Calculated properties

We ran transition-state theory on rev-vdW-DF2//r2SCAN+rVV10 on the reaction Ru(EtCp)2 → C14H17Ru* + H* (by C-H scission; Ru(EtCp)2 = bis(ethylcyclopentadienyl)ruthenium) at a full inhibitor layer of ethanethiol (bound by EtSH → C2H5S* + ½ H2; 6.3 per nm²), less one molecule per cell, on clean Ru(0001) surface (1.57 nm² cell, gas at 10 Pa) (remark: not checked against measurements; an unconfirmed saddle; with estimated vibrations) and found that its Arrhenius activation energy of the reaction from the adsorbed state (250 °C) is 0.91 eV, its log10 of the rate constant of the reaction from the adsorbed state in s⁻¹ (250 °C) is 4.0, its log10 of the reverse rate constant in s⁻¹ (250 °C) is 9.1 and its log10 of the reaction probability per collision (250 °C) is -10.2. When the reaction Ru(tmm)(CO)3 → Ru(tmm)(CO)2* + CO (Ru(tmm)(CO)3 = tricarbonyl(trimethylenemethane)ruthenium) at a full inhibitor layer of benzotriazole (bound by benzotriazole + NH2* → C6H4N3* + NH3; 3.4 per nm²), less one molecule per cell, on amorphous Si3N4 surface with 4.3 NH2 nm⁻² and 4.3 NH nm⁻² (1.16 nm² cell, gas at 10 Pa) is calculated with transition-state theory on ωB97M-V//r2SCAN+rVV10 (remark: not checked against measurements; an unconfirmed saddle; its edge-sharing tetrahedra may be unusually reactive; one patch of a glass that a learned potential made; the slab has a lower form; with estimated vibrations), the Arrhenius activation energy of the reaction from the adsorbed state (250 °C) is 1.63 eV, the log10 of the rate constant of the reaction from the adsorbed state in s⁻¹ (250 °C) is -2.2, the log10 of the reverse rate constant in s⁻¹ (250 °C) is 5.6 and the log10 of the reaction probability per collision (250 °C) is -13.0. We ran transition-state theory on optB88-vdW//r2SCAN+rVV10 on the reaction O-H* + Hf(OtBu)4 → O-Hf(OtBu)3* + tBuOH (Hf(OtBu)4 = tetrakis(tert-butoxo)hafnium) at a full inhibitor layer of (dimethylamino)trimethylsilane (bound by SiMe3(NMe2) + H* → SiC3H9* + C2H7N; 2.8 per nm²) on amorphous SiO2 with 4.1 OH per nm² (1.45 nm² cell, gas at 10 Pa) (remark: not checked against measurements; from a constrained structure, not a true saddle; one patch of a glass that a learned potential made; the slab has a lower form; with estimated vibrations) and found that its Arrhenius activation energy of the reaction from the adsorbed state (250 °C) is 2.23 eV, its log10 of the rate constant of the reaction from the adsorbed state in s⁻¹ (250 °C) is -12.8 and its log10 of the reaction probability per collision (250 °C) is -23.1. We ran transition-state theory on r2SCAN+rVV10 on the reaction PH2(tBu) → C4H10P* + H* (by P-H scission, with the H going to the surface's O; PH2(tBu) = (tert-butyl)phosphine) on amorphous Al2O3 surface with an OH density of 7.2 nm⁻² (1.11 nm² cell, gas at 10 Pa) (remark: this method missed its lab check on sticking probabilities; a lower path may exist; one patch of a glass that a learned potential made; the slab has a lower form) and found that its Arrhenius activation energy of the reaction from the adsorbed state (250 °C) is 1.67 eV, its log10 of the prefactor of the reaction from the adsorbed state in s⁻¹ (250 °C) is 13.1, its log10 of the rate constant of the reaction from the adsorbed state in s⁻¹ (250 °C) is -2.9, its log10 of the reverse rate constant in s⁻¹ (250 °C) is 9.0 and its log10 of the forward rate per site in s⁻¹, ignoring the reverse reaction (250 °C) is -7.9. We ran transition-state theory on rev-vdW-DF2//r2SCAN+rVV10 on the reaction O-H* + HfI4 → O-HfI3* + HI on TiN(111) with a full monolayer of O at the next-layer N lattice sites and 1/3 ML H bonded to O (0.93 nm² cell, gas at 10 Pa) (remark: this method missed its lab check on sticking probabilities) and found that its Arrhenius activation energy of the reaction from the adsorbed state (250 °C) is 0.52 eV, its log10 of the rate constant of the reaction from the adsorbed state in s⁻¹ (250 °C) is 7.3, its log10 of the reverse rate constant in s⁻¹ (250 °C) is 7.9 and its log10 of the reaction probability per collision (250 °C) is -0.3. When the reaction CH3O3S* + H2O → MeSO3H + OH* at a full inhibitor layer of methanesulfonic acid (bound by MeSO3H + OH* → CH3SO3* + H2O; 4.2 per nm²) on amorphous HfO2 surface with an OH density of 6.7 nm⁻² (1.19 nm² cell, gas at 10 Pa) is calculated with transition-state theory on r2SCAN+rVV10 (remark: this method missed its lab check on layers' densities and losses; a higher saddle may lie on the way; an upper limit; one patch of a glass that a learned potential made), the Arrhenius activation energy of the reaction from the adsorbed state (250 °C) is 2.55 eV, the log10 of the prefactor of the reaction from the adsorbed state in s⁻¹ (250 °C) is 13.2, the log10 of the rate constant of the reaction from the adsorbed state in s⁻¹ (250 °C) is -11.4 and the log10 of the reaction probability per collision (250 °C) is -19.3. We ran transition-state theory on rev-vdW-DF2//r2SCAN+rVV10 on the reaction WCl5 → WCl4* + Cl* at a full inhibitor layer of acetylacetone (enol) (bound by Hacac → C5H7O2* + ½ H2; 2.7 per nm²), less one molecule per cell, on clean W(110) surface (1.48 nm² cell, gas at 10 Pa) (remark: not checked against measurements; with estimated vibrations) and found that its Arrhenius activation energy of the reaction from the adsorbed state (400 °C) is 0.31 eV, its log10 of the rate constant of the reaction from the adsorbed state in s⁻¹ (400 °C) is 10.9, its log10 of the reverse rate constant in s⁻¹ (400 °C) is 12.7 and its log10 of the forward rate per site in s⁻¹, ignoring the reverse reaction (400 °C) is 4.0.